Computed values

Cd2LiAg3 [P-3m1, no. 164]; LDA; calculated bandgap 0.00 eV
AsAlO3 [R3m]; PBE0@PBE; calculated bandgap 6.24 eV
Li2HCl [R-3m], (11-20) surface, 8.3 Å film; HSE06@PBE; calculated bandgap 4.60 eV
Ga3As2Sb [Imm2, no. 44]; r2SCAN+D3(BJ); calculated bandgap 0.48 eV
GeSi3 [Pmn21], (110) surface, 10.4 Å film, hydrogen-capped; HSE06@PBE; calculated bandgap 1.95 eV
InTl3Cs4I8 [P-3m1, no. 164]; PBE; calculated bandgap 2.56 eV
SnPbTe2(11-20) surface [R-3m, no. 166], 9.2 Å film; HSE06; calculated bandgap 1.18 eV
ordered Mg0.2Zn0.8S [R3m, no. 160]; HSEsol; calculated bandgap 3.35 eV